DFT results

1. amorphous hafnium lanthanum zirconium oxynitride (La/(Hf+La+Zr) = 0.22, Zr/(Hf+La+Zr) = 0.16, N/(N+O) = 0.11): r2SCAN+rVV10 (remark: a learned potential made the glass) density (d) 8.204 g/cm^3, E 131 GPa, mean cation coordination number 6.42, avg. bond length 2.216 Å, ΔE_form -3.51 eV per atom
2. amorphous C-B-H (40 at.% B and 5 at.% H, balance C, ρ = 2.449 g/cm³): r2SCAN+rVV10 (remark: a learned potential made the glass) E 313 GPa, average coordination number Z 3.87, avg. bond length 1.593 Å, ΔE_form 0.384 eV per atom, pressure (p) 5.2 GPa
3. amorphous Si0.1Te0.9O2: r2SCAN with HSE06's shift (remark: a learned potential made the glass) theoretical optical band gap (Tauc) 3.59 eV, refractive index at a wavelength of 633 nm 2.151
4. amorphous Fe0.61B0.22P0.17: r²SCAN (remark: a learned potential made the glass) density (d) 6.683 g/cm^3, average coordination number Z 11.2, avg. bond length 2.416 Å, ΔE_form -0.0876 eV per atom
5. amorphous Hf56Si23Al21 oxide: r²SCAN (remark: a learned potential made the glass) static relative permittivity 13.5
6. amorphous Ga0.85Zr0.15O1.57: r²SCAN (remark: a learned potential made the glass) static relative permittivity 12.3
7. amorphous Sn0.46Zn0.29Mg0.25O1.46: r2SCAN+rVV10 (remark: a learned potential made the glass) density (d) 5.731 g/cm^3, E 120 GPa, mean cation coordination number 5.24, avg. bond length 2.046 Å, ΔE_form -1.96 eV per atom
8. amorphous Al74Si13Ti13 oxide: r²SCAN (remark: a learned potential made the glass) static relative permittivity 8.62
9. amorphous Si0.21As0.46Se0.33: r²SCAN (remark: a learned potential made the glass) static relative permittivity 9.06
10. amorphous hafnium aluminum oxynitride (Al/(Hf+Al) = 0.37, N/(N+O) = 0.47): r²SCAN (remark: a learned potential made the glass) static relative permittivity 18.7
11. amorphous silicon boron aluminum oxynitride (B/(Si+B+Al) = 0.16, Al/(Si+B+Al) = 0.14, N/(N+O) = 0.61): r2SCAN+rVV10 (remark: a learned potential made the glass) density (d) 2.735 g/cm^3, E 168 GPa, mean cation coordination number 3.83, avg. bond length 1.689 Å, ΔE_form -1.70 eV per atom
12. amorphous Nb71La29 oxide: r2SCAN with HSE06's shift (remark: a learned potential made the glass) theoretical optical band gap (Tauc) 4.33 eV, refractive index at a wavelength of 633 nm 2.149
13. amorphous Si–B–N (59 at.% Si, 7 at.% B and 34 at.% N, ρ = 2.603 g/cm³): r2SCAN+rVV10 (remark: a learned potential made the glass) E 165 GPa, average coordination number Z 3.57, avg. bond length 1.973 Å, ΔE_form -0.464 eV per atom, pressure (p) 0.22 GPa
14. amorphous Ag0.05Sb0.19Te0.46Se0.3: r2SCAN+rVV10 (remark: a learned potential made the glass) density (d) 5.691 g/cm^3, E 22.1 GPa, average coordination number Z 2.63, avg. bond length 2.752 Å, ΔE_form -0.00490 eV per atom
15. amorphous Ni57Ta43: r²SCAN (remark: a learned potential made the glass) density (d) 13.39 g/cm^3, average coordination number Z 12.3, avg. bond length 2.698 Å, ΔE_form -0.128 eV per atom
16. amorphous In0.05Sb0.38Se0.57: r²SCAN (remark: a learned potential made the glass) static relative permittivity 32.1
17. amorphous Ga43Mg22Zn22Sn13 oxide: r²SCAN (remark: a learned potential made the glass) static relative permittivity 11.9
18. amorphous Ge–As–Se (20 at.% Ge, 40 at.% As and 40 at.% Se): r2SCAN+rVV10 (remark: a learned potential made the glass) density (d) 4.515 g/cm^3, E 23.6 GPa, average coordination number Z 2.80, avg. bond length 2.439 Å, ΔE_form -0.0522 eV per atom
19. amorphous Fe46Co22P17Ti15: r²SCAN (remark: a learned potential made the glass) density (d) 6.930 g/cm^3, average coordination number Z 12.3, avg. bond length 2.597 Å, ΔE_form -0.246 eV per atom
20. amorphous C-H-B (31 at.% H and 25 at.% B, balance C, ρ = 2.473 g/cm³): r2SCAN with HSE06's shift (remark: a learned potential made the glass; this method failed a lab check: refractive index) refractive index at a wavelength of 633 nm 2.692
21. amorphous Hf92Y8 oxynitride with 6% N: r2SCAN+rVV10 (remark: a learned potential made the glass) density (d) 9.460 g/cm^3, E 157 GPa, mean cation coordination number 6.47, avg. bond length 2.129 Å, ΔE_form -3.61 eV per atom
22. amorphous silicon aluminum yttrium oxynitride (Al/(Si+Al+Y) = 0.24, Y/(Si+Al+Y) = 0.09, N/(N+O) = 0.22): r2SCAN with HSE06's shift (remark: a learned potential made the glass) theoretical optical band gap (Tauc) 5.43 eV, refractive index at a wavelength of 633 nm 1.678
23. amorphous Hf68Al32 oxide: r²SCAN (remark: a learned potential made the glass) static relative permittivity 16.0
24. amorphous Hf0.59Ti0.31Si0.1O2: r²SCAN (remark: a learned potential made the glass) static relative permittivity 19.0